Simulation summary

| Crystal | Symmetry | System | Theory | Remark | Substitutional energy [eV] |
|---|---|---|---|---|---|
| AgHg2BSe4 | I-4 | K substituting for Ag, 1 in 4 | DFT-PBEsol | - | -0.77 |
| rhombohedral Sr₄SnO₆ | No. 167 | point defect Sb_Sn, substituted fraction x = 1/4 | r²SCAN+rVV10 | doubtful: it includes the strain energy of another functional's geometry | 2.26 |
| zincblende SiC | - | point defect Fe_Si, substituted fraction x = 1/27 | MACE-MPA-0 (machine-learned potential) | - | 2.83 |
| trigonal MgHg₂Zn₃Te₆ | No. 156 | point defect In_Hg (site 2 of 2), substituted fraction x = 1/8 | hybrid DFT (HSE06) | doubtful: it includes the strain energy of another functional's geometry | 0.64 |